| compound | space group | system | functional | result |
|---|---|---|---|---|
| Sc2PbSnO6 | P4/mmm | - | MACE-MPA-0 (machine-learned potential) | lowest optical phonon frequency at Γ (imaginary shown as negative) -286.0 cm-1 |
| hexagonal NbTaC2 | #187 | - | PBE | N(E) within ~0.2 eV of E_F 0.851 states/eV per atom |
| WMo5 | C2/m | - | PBEsol | computed VBM–CBM gap 0.00 eV |
| rhombohedral Hf5CN4 | #166 | ε_biax = +1.5% in the (0001) plane | PBE | average volume per atom 12.0 A^3/atom |